Computed values

We ran transition-state theory on RPBE//r²SCAN+rVV10 on the reaction H* + H* → H2(g) (recombinative desorption) at the two atoms of one dimer (Si-H and Si-H) on H:Si0.5Ge0.5(001)-2×1 (cell cross-section 2.46 nm² parallel to the surface) (remark: r2SCAN+rVV10 missed its lab check on barriers; one random arrangement of the alloy) and found that its log10(k/s⁻¹) at 400 °C is -4.7, its log10(k/s⁻¹) at 600 °C is -0.5, its log10(k/s⁻¹) at 800 °C is 2.1 and its log10(k/s⁻¹) at 1000 °C is 3.9. When the etch step (*Si)GeCl3 + HCl(g) → *SiH + GeCl4(g) (HCl breaking the last Ge-Si back bond; once the site has reacted with 2 Cl2; Ge in place of the reacting Si atom) on Si(100)-(2×1):Cl with one Cl on each dimer atom (simulation cell with a 1.18 nm² cross-section parallel to the surface) is calculated with transition-state theory on RPBE//r²SCAN+rVV10 (remark: r2SCAN+rVV10 missed its lab check on barriers; includes the strain of a crowded layer), the log10 of the first-order rate constant in s⁻¹ for barrier crossing from an intermediate at 25 °C is -6.1, the log10 of the first-order rate constant in s⁻¹ for barrier crossing from an intermediate at 250 °C is 1.1 and the log10 of the first-order rate constant in s⁻¹ for barrier crossing from an intermediate at 600 °C is 5.0. We ran transition-state theory on r²SCAN+rVV10 on the reaction O-TaCl4* + GeH4 → O-TaHCl3* + GeH3Cl (ligand swap with a co-reactant; following O-H* + TaCl5 → O-TaCl4* + HCl; the grafted Ta is bonded to one O and one OH of the surface) on SiO2(101) surface (α-cristobalite) bearing 4.9 OH/nm² as single silanols (cell cross-section 1.63 nm² parallel to the surface) (remark: not checked against measurements; the products lie above the transition state) and found that its log10 of the rate constant in s⁻¹ from the adsorbed state at 300 °C is 2.0 and its log10 of the rate constant in s⁻¹ from the adsorbed state at 400 °C is 3.5. When the reaction In (second layer) + Si (top layer) → In (top layer) + Si (second layer) (direct exchange between the top two layers; the two bonded atoms swap places directly, with no adatom or vacancy to help) on clean Si(001)-2×1, strained by +1.5% in its plane (2.44 nm² cell) is calculated with transition-state theory on RPBE//r²SCAN+rVV10 (remark: not checked against measurements), the log10(k/s⁻¹) at 400 °C is 6.9, the log10(k/s⁻¹) at 600 °C is 8.4, the log10(k/s⁻¹) at 800 °C is 9.3 and the log10(k/s⁻¹) at 1000 °C is 10.0. We ran transition-state theory on RPBE//r²SCAN+rVV10 on the reaction N-Hf(NEtMe)3* + NH3 + NH3 → N-Hf(NH2)(NEtMe)2* + HNEtMe + NH3 (co-reactant's ligand exchange; following N-H* + Hf(NEtMe)4 → N-Hf(NEtMe)3* + HNEtMe; the grafted Hf is bonded to one NH and one NH2 of the surface) on β-Si3N4(0001) with 6.0 NH2 and 6.0 NH per nm² (1.50 nm² cell) (remark: r2SCAN+rVV10 missed its lab check on barriers; the products lie above the transition state) and found that its log10 of the rate constant in s⁻¹ from the adsorbed state at 100 °C is -0.1 and its log10 of the rate constant in s⁻¹ from the adsorbed state at 200 °C is 2.4. When the reaction Cl* + SiMe3* → SiMe3Cl (ligand's removal by a reducing agent's fragment; following SiMe3Cl → SiMe3* + Cl*; the grafted Si is bonded to three Ru of the surface) on bare Ru(0001) (1.01 nm² cell) is calculated with transition-state theory on r²SCAN+rVV10 (remark: not checked against measurements; a higher saddle may lie on the way; a lower path may exist; the products lie above the transition state), the log10(k/s⁻¹) at 100 °C is -14.2, the log10(k/s⁻¹) at 200 °C is -8.1, the log10(k/s⁻¹) at 300 °C is -4.1 and the log10(k/s⁻¹) at 400 °C is -1.3. We ran transition-state theory on rev-vdW-DF2//r²SCAN+rVV10 on the reaction BH2* → BH* + H* (decomposition of an adsorbed fragment; the group's H moves to a surface Ge atom that is three or more bonds from its site, and its B atom bonds to a surface Ge atom that is two bonds from its site) at the two atoms of one dimer (Ge-BH2 and Ge-H) on otherwise clean Ge(001)-2×1, strained by −1.5% in its plane (2.48 nm² cell) (remark: r2SCAN+rVV10 missed its lab check on barriers; a state with two lone dangling bonds may have a lower, spin-polarized form; the surface rearranged as it relaxed) and found that its log10(k/s⁻¹) at 300 °C is -1.4, its log10(k/s⁻¹) at 400 °C is 0.8 and its log10(k/s⁻¹) at 500 °C is 2.4. We ran transition-state theory on ωB97M-V//r²SCAN+rVV10 on the reaction SiH2Cl* + H* → SiH2* + HCl(g) (elimination from an adsorbed fragment; the group's Cl leaves with the other site's H, and its Si atom bonds to that site) at two neighbouring atoms of a step's edge (Si-SiH2Cl and Si-H) on stepped (000-1) surface of 4H-SiC (bilayer step height), all other surface sites capped by H (cell cross-section 2.62 nm² parallel to the surface) (remark: not checked against measurements) and found that its log10(k/s⁻¹) at 1100 °C is 3.0, its log10(k/s⁻¹) at 1350 °C is 4.6 and its log10(k/s⁻¹) at 1600 °C is 5.8.